{"compound": "amorphous HfO2 with 6.7 OH per nm²", "system": "reaction O-H* + HfCp2Cl2 → O-Hf(C5H5)Cl2* + CpH (HfCp2Cl2 = dichlorobis(cyclopentadienyl)hafnium) at a full inhibitor layer of acetic acid (bound by AcOH + OH* → C2H3O2* + H2O; 6.7 per nm²), less one molecule per cell,, 1.19 nm² cell, gas at 10 Pa", "method": "transition-state theory on HSE06-D3(BJ)//r2SCAN+rVV10", "remark": "not checked against measurements; a surface atom is drawn up, over an unknown barrier; from a constrained structure, not a true saddle; one patch of a glass that a learned potential made; the true top may be higher; with estimated vibrations", "kB T² d ln k/dT for the reaction from the adsorbed state at 250 °C [eV]": 1.63, "log10 of the forward rate constant from the adsorbed state (s⁻¹) at 250 °C": -4.1, "log10 of the back-reaction rate constant in s⁻¹ at 250 °C": -3.4, "log10 of the reactive sticking probability at 250 °C": -14.9}
{"compound": "Cu(111) (clean surface)", "system": "reaction Ru(EtCp)2 → C14H17Ru* + H* (by C-H scission; Ru(EtCp)2 = bis(ethylcyclopentadienyl)ruthenium) at a full inhibitor layer of diethyl sulfide (bound by Et2S → C4H9S* + ½ H2; 2.7 per nm²), 1.48 nm² cell, gas at 10 Pa", "method": "transition-state theory on optB88-vdW//r2SCAN+rVV10", "remark": "not checked against measurements; an unconfirmed saddle; the inhibitors move aside, over an unknown barrier; with estimated vibrations", "kB T² d ln k/dT for the reaction from the adsorbed state at 250 °C [eV]": 1.66, "log10 of the forward rate constant from the adsorbed state (s⁻¹) at 250 °C": -2.2, "log10 of the back-reaction rate constant in s⁻¹ at 250 °C": 9.2, "log10 of the reactive sticking probability at 250 °C": -13.2}
{"compound": "W(110) (clean surface)", "system": "reaction Hf(NMe2)4 → C8H23HfN4* + H* (by C-H scission; Hf(NMe2)4 = tetrakis(dimethylamido)hafnium) at a full inhibitor layer of (diethylamino)trimethylsilane (bound by SiMe3(NEt2) → SiC7H18N* + ½ H2; 2.0 per nm²), 1.48 nm² cell, gas at 10 Pa", "method": "transition-state theory on rev-vdW-DF2//r2SCAN+rVV10", "remark": "not checked against measurements; an unconfirmed saddle; its electronic state is in doubt; the inhibitors move aside, over an unknown barrier; with estimated vibrations", "kB T² d ln k/dT for the reaction from the adsorbed state at 250 °C [eV]": 1.33, "log10 of the forward rate constant from the adsorbed state (s⁻¹) at 250 °C": -4.3}
{"compound": "amorphous Al2O3 with 7.2 OH per nm²", "system": "reaction O-H* + MoCl5 → O-MoCl4* + HCl at a full inhibitor layer of dichlorodimethylsilane (bound by SiMe2Cl2 + H* → SiC2H6Cl* + HCl; 3.6 per nm²), less one molecule per cell,, 1.11 nm² cell, gas at 10 Pa", "method": "transition-state theory on rev-vdW-DF2//r2SCAN+rVV10", "remark": "not checked against measurements; one patch of a glass that a learned potential made; the slab has a lower form; with estimated vibrations", "kB T² d ln k/dT for the reaction from the adsorbed state at 400 °C [eV]": 1.15, "log10 of the forward rate constant from the adsorbed state (s⁻¹) at 400 °C": 3.1, "log10 of the back-reaction rate constant in s⁻¹ at 400 °C": 11.1, "log10 of the reactive sticking probability at 400 °C": -10.3}
{"compound": "Ru(0001) (clean surface)", "system": "reaction Ru(C6H6)(chd) → C12H13Ru* + H* (by C-H scission; Ru(C6H6)(chd) = (benzene)(1,3-cyclohexadiene)ruthenium) at a full inhibitor layer of acetylacetone (enol) (bound by Hacac → C5H7O2* + ½ H2; 2.5 per nm²), 1.57 nm² cell, gas at 10 Pa", "method": "transition-state theory on rev-vdW-DF2//r2SCAN+rVV10", "remark": "not checked against measurements; an unconfirmed saddle; the inhibitors move aside, over an unknown barrier; with estimated vibrations", "kB T² d ln k/dT for the reaction from the adsorbed state at 250 °C [eV]": 0.93, "log10 of the forward rate constant from the adsorbed state (s⁻¹) at 250 °C": 3.9, "log10 of the back-reaction rate constant in s⁻¹ at 250 °C": 11.8, "log10 of the reactive sticking probability at 250 °C": -7.8}
{"compound": "a-Si3N4 slab terminated by NH2 (4.3 nm⁻²) and NH (4.3 nm⁻²)", "system": "reaction N-H* + Ta(NMe2)5 → N-Ta(NMe2)4* + HNMe2 (Ta(NMe2)5 = pentakis(dimethylamido)tantalum), 1.16 nm² cell, gas at 10 Pa", "method": "transition-state theory on ωB97M-V//r2SCAN+rVV10", "remark": "r2SCAN+rVV10 missed its lab check on sticking probabilities; its edge-sharing tetrahedra may be unusually reactive; one patch of a glass that a learned potential made; the slab has a lower form", "kB T² d ln k/dT for the reaction from the adsorbed state at 250 °C [eV]": 0.63, "log10 of the forward rate constant from the adsorbed state (s⁻¹) at 250 °C": 5.6, "log10 of the back-reaction rate constant in s⁻¹ at 250 °C": 5.8, "log10 of the reactive sticking probability at 250 °C": -2.9}
{"compound": "methylated amorphous SiO2 with 2.8 Si-CH3/nm² and 1.4 OH/nm² (model of SiOCH)", "system": "reaction O-H* + Ru(tmm)(CO)3 → O-Ru(CO)3(tmm·H)* (Ru(tmm)(CO)3 = tricarbonyl(trimethylenemethane)ruthenium), 1.45 nm² cell, gas at 10 Pa", "method": "transition-state theory on rev-vdW-DF2//r2SCAN+rVV10", "remark": "this method missed its lab check on sticking probabilities; one patch of a glass that a learned potential made; the saddle may be that of another motion; the slab may have a lower form", "kB T² d ln k/dT for the reaction from the adsorbed state at 250 °C [eV]": 0.99, "log10 of the forward rate constant from the adsorbed state (s⁻¹) at 250 °C": 3.4, "log10 of the back-reaction rate constant in s⁻¹ at 250 °C": 2.4, "log10 of the site-normalised forward rate (s⁻¹) at 250 °C, reverse step neglected": -5.7}
{"compound": "bare TiN(100)", "system": "reaction [C5H7O2]* + Zr(NMe2)4 → NMe2* + [C5H7O2]Zr(NMe2)3* (Zr(NMe2)4 = tetrakis(dimethylamido)zirconium) at a full inhibitor layer of acetylacetone (enol) (bound by Hacac → C5H7O2* + ½ H2; 3.4 per nm²), less one molecule per cell,, 1.78 nm² cell, gas at 10 Pa", "method": "transition-state theory on rev-vdW-DF2//r2SCAN+rVV10", "remark": "not checked against measurements; with estimated vibrations", "kB T² d ln k/dT for the reaction from the adsorbed state at 250 °C [eV]": 1.53, "log10 of the forward rate constant from the adsorbed state (s⁻¹) at 250 °C": -7.3, "log10 of the site-normalised forward rate (s⁻¹) at 250 °C, reverse step neglected": -18.6}
{"compound": "Pt(111) (clean surface)", "system": "reaction Hf(NMe2)4 → C8H23HfN4* + H* (by C-H scission; Hf(NMe2)4 = tetrakis(dimethylamido)hafnium) at a full inhibitor layer of (dimethylamino)trimethylsilane (bound by SiMe3(NMe2) → SiC5H14N* + ½ H2; 1.8 per nm²), 1.67 nm² cell, gas at 10 Pa", "method": "transition-state theory on optB88-vdW//r2SCAN+rVV10", "remark": "not checked against measurements; from a constrained structure, not a true saddle; with estimated vibrations", "kB T² d ln k/dT for the reaction from the adsorbed state at 250 °C [eV]": 0.71, "log10 of the forward rate constant from the adsorbed state (s⁻¹) at 250 °C": 2.4, "log10 of the back-reaction rate constant in s⁻¹ at 250 °C": 11.5, "log10 of the reactive sticking probability at 250 °C": -8.7}
{"compound": "amorphous TiO2 film surface with an areal OH density of 4.1/nm²", "system": "reaction O-H* + Hf(MeCp)2Me(OMe) → O-Hf(MeCp)2Me* + MeOH (Hf(MeCp)2Me(OMe) = methoxo(methyl)bis(methylcyclopentadienyl)hafnium), 1.46 nm² cell, gas at 10 Pa", "method": "transition-state theory on r2SCAN+rVV10", "remark": "this method missed its lab check on sticking probabilities; one patch of a glass that a learned potential made; with estimated vibrations", "kB T² d ln k/dT for the reaction from the adsorbed state at 250 °C [eV]": 0.46, "log10 of the forward prefactor in s⁻¹ at 250 °C, with the adsorbed state as the initial state": 14.5, "log10 of the forward rate constant from the adsorbed state (s⁻¹) at 250 °C": 10.1, "log10 of the back-reaction rate constant in s⁻¹ at 250 °C": 9.5, "log10 of the reactive sticking probability at 250 °C": 0.0}